DFT results

Task: estimate the MACE-MPA-0 (machine-learned potential) result for Nb₄W₃Mo₂ (P3̄m1).
Answer: GH 91.03 GPa, Hill Young's modulus EH 246.1 GPa, elastic stiffness constant C11 396.1 GPa, elastic stiffness constant C12 205.9 GPa, elastic stiffness constant C13 232.6 GPa and elastic stiffness constant C33 352.3 GPa

Task: estimate the PET-MAD-S 1.6 (machine-learned potential) result for B1 GaAs.
Answer: GH 35.39 GPa, Hill Young's modulus EH 92.79 GPa, elastic stiffness constant C11 166.2 GPa, elastic stiffness constant C12 39.68 GPa, elastic stiffness constant C44 23.49 GPa and Voigt-Reuss-Hill Poisson ratio ν_VRH 0.311
When GaAs (F-43m) is measured, the shear modulus is 48.7 GPa. When GaAs (sphalerite, F-43m) is measured, the Poisson's ratio is 0.29. When GaAs (zincblende, F-43m) is measured, the Young's modulus is 120 GPa.

Task: estimate the r2SCAN result for AgIn₂BiSe₂ (I4̄m2).
Answer: GH 13.99 GPa, Hill Young's modulus EH 37.98 GPa, elastic stiffness constant C11 71.61 GPa, elastic stiffness constant C12 26.40 GPa, elastic stiffness constant C13 37.85 GPa and elastic stiffness constant C33 52.13 GPa

Task: estimate the r2SCAN result for CSi₅ (R32).
Answer: GH 83.87 GPa, Hill Young's modulus EH 199.8 GPa, elastic stiffness constant C11 250.1 GPa, elastic stiffness constant C12 68.62 GPa and elastic stiffness constant C13 20.90 GPa

Task: estimate the MACE-MPA-0 (machine-learned potential) result for Zn2GeO4 (I-42d).
Answer: GH 38.54 GPa, Hill Young's modulus EH 103.9 GPa, elastic stiffness constant C11 141.9 GPa, elastic stiffness constant C12 98.65 GPa, elastic stiffness constant C13 98.65 GPa and elastic stiffness constant C33 150.5 GPa

Q: What does PET-OMat-S (machine-learned potential) give for KIn₂TiCl₆ (R3)?
A: The GH is 3.04 GPa, the Hill Young's modulus EH is 8.50 GPa, the elastic stiffness constant C11 is 22.86 GPa, the elastic stiffness constant C12 is 17.46 GPa, the elastic stiffness constant C13 is 10.51 GPa and the elastic stiffness constant C33 is 13.17 GPa.

Q: What does MACE-MPA-0 (machine-learned potential) give for Mn₆Bi₂P (P6̄2m)?
A: The GH is 45.83 GPa, the Hill Young's modulus EH is 114.7 GPa, the elastic stiffness constant C11 is 163.9 GPa, the elastic stiffness constant C12 is 62.90 GPa, the elastic stiffness constant C13 is 51.92 GPa and the elastic stiffness constant C33 is 79.96 GPa.

Task: estimate the MACE-MPA-0 (machine-learned potential) result for YGeSi (Cmcm).
Answer: GH 45.89 GPa, Hill Young's modulus EH 113.5 GPa, Voigt-Reuss-Hill Poisson ratio ν_VRH 0.237, polycrystalline longitudinal sound velocity 5.145 km/s, transverse elastic wave velocity in the polycrystal 3.019 km/s and θD from the mean sound velocity 362.0 K

Task: estimate the PBEsol result for Y₂Rh₅P₂ (P4/mmm).
Answer: GH 88.79 GPa, Hill Young's modulus EH 226.7 GPa, elastic stiffness constant C11 278.6 GPa, elastic stiffness constant C12 115.6 GPa, elastic stiffness constant C13 120.8 GPa and elastic stiffness constant C33 252.7 GPa

Q: What does Stillinger-Weber (force field) give for Cd2Zn6S5Te3 (P3m1)?
A: The GH is 33.87 GPa, the Hill Young's modulus EH is 90.25 GPa, the elastic stiffness constant C11 is 158.1 GPa, the elastic stiffness constant C12 is 76.57 GPa, the elastic stiffness constant C13 is 60.67 GPa and the elastic stiffness constant C33 is 112.1 GPa.

Task: estimate the SevenNet-0 (machine-learned potential) result for GaAlBP₃ (Cm).
Answer: GH 37.12 GPa, Hill Young's modulus EH 98.78 GPa, Voigt-Reuss-Hill Poisson ratio ν_VRH 0.331, Vickers hardness (empirical model) 5.605 GPa, polycrystalline longitudinal sound velocity 6.785 km/s and transverse elastic wave velocity in the polycrystal 3.414 km/s

Task: estimate the SevenNet-l3i5 (machine-learned potential) result for SrCaS₂O₈ (R3̄).
Answer: GH 21.39 GPa, Hill Young's modulus EH 55.77 GPa, elastic stiffness constant C11 79.67 GPa, elastic stiffness constant C12 43.12 GPa, elastic stiffness constant C13 33.33 GPa and elastic stiffness constant C33 57.13 GPa

Q: What does PET-OMat-S (machine-learned potential) give for NbV₂Sn₆ (C222)?
A: The GH is 55.52 GPa, the Hill Young's modulus EH is 139.2 GPa, the Voigt-Reuss-Hill Poisson ratio ν_VRH is 0.254, the polycrystalline longitudinal sound velocity is 4.519 km/s, the transverse elastic wave velocity in the polycrystal is 2.595 km/s and the θD from the mean sound velocity is 314.6 K.

Q: What does PET-OMAD-S (machine-learned potential) give for Cd₂Be₄Se₃S₃ (P1)?
A: The GH is 37.01 GPa, the Hill Young's modulus EH is 94.70 GPa, the Voigt-Reuss-Hill Poisson ratio ν_VRH is 0.280, the polycrystalline longitudinal sound velocity is 5.207 km/s, the transverse elastic wave velocity in the polycrystal is 2.880 km/s and the θD from the mean sound velocity is 361.7 K.

Q: What does PET-OMat-S (machine-learned potential) give for NbIr₂Co (Cmcm)?
A: The GH is 135.5 GPa, the Hill Young's modulus EH is 348.0 GPa, the Voigt-Reuss-Hill Poisson ratio ν_VRH is 0.284, the polycrystalline longitudinal sound velocity is 5.360 km/s, the transverse elastic wave velocity in the polycrystal is 2.944 km/s and the θD from the mean sound velocity is 403.2 K.

Task: estimate the MACE-MPA-0 (machine-learned potential) result for HoSb2O4I (P4/mmm).
Answer: GH 37.84 GPa, Hill Young's modulus EH 98.89 GPa, elastic stiffness constant C11 178.2 GPa, elastic stiffness constant C12 95.50 GPa, elastic stiffness constant C13 50.71 GPa and elastic stiffness constant C33 89.19 GPa